Simulation summary

diamond cubic Si, Sb–vacancy complex (Sb_Si–V_Si), charge 0, spin 1/2, about Cs symmetry, nucleus: Si with 4 Si at 2.34 to 2.38 Å, 5.92 Å from the atom with the most spin, mean of 2 alike by DFT-HSE06 (remark: the ground state is unsure) → local spin population from Voronoi analysis 0.018 electrons, s-projected spin magnetization within the atom's PAW sphere 0.002 electrons, atomic p spin population ρp (PAW sphere) 0.008 electrons
3C-SiC, interstitial Si, 3C polytype, charge +1, spin 1/2, about Cs symmetry, nucleus: Si with 4 C at 1.85 to 1.97 Å and 1 Si at 2.48 Å, 2.48 Å from the atom with the most spin, mean of 2 alike by PBEsol on HSE06 geometries (remark: this charge is never the stable one; the state is in doubt) → local spin population from Voronoi analysis 0.035 electrons